| formula | space group | method | result |
|---|---|---|---|
| Ti3O5 | P-1, No. 2 | r²SCAN+U | shear modulus 83 GPa; Young's modulus 217 GPa |
| CsNa2YBi2 | P-3m1, No. 164 | DFT-r2SCAN | density 5.26 g/cm³; energy above competing phases 117 meV/atom; cohesive energy 2.55 eV/atom |
| Rb2Pt3TiI6Cl6 | P-1, No. 2 | DFT-HSE06 | calculated band gap 1.51 eV |
| GeMoO5 | P4/n | DFT-HSE06 | calculated band gap 4.06 eV |
| Sr3YFeN4 | P-1, No. 2 | DFT-r2SCAN | density 4.95 g/cm³; energy above competing phases 217 meV/atom; cohesive energy 4.55 eV/atom |
| Zn2GeSe4 | I-4, No. 82 | DFT-HSE06 | formation energy -0.62 eV/atom |
| Ca7LaNi4Co4N8 | Pmm2, No. 25 | DFT-r2SCAN | volume 15.1 Å³/atom |
| Bi2GeSe5 | P-3m1, No. 164 | r²SCAN+rVV10 | formation energy -0.23 eV/atom |